{"formula": "interstitial C near the interface of SiO2 with the polar 4H-SiC faces, (0001) and (000-1)", "case": "2.1 Å into the amorphous SiO2 from interface 1, the Si face, (0001), of 4H-SiC against SiO2, bonded to 1 O at charge +2, bonded to 1 H + 1 O + 1 Si at charge -1", "xc": "hybrid DFT (HSE06)", "remark": "one site in one model; its rebonding leaves an atom further out short of a bond; the defect moves or rebonds away from this site; its depth differs with its charge; this method missed its lab check", "transition level above valence band of 4H-SiC (+2/0) [eV]": 0.92, "transition level below conduction band of 4H-SiC (+2/0) [eV]": 2.22, "transition level above valence band of amorphous SiO2 (+2/0) [eV]": 3.18, "transition level below conduction band of amorphous SiO2 (+2/0) [eV]": 4.29}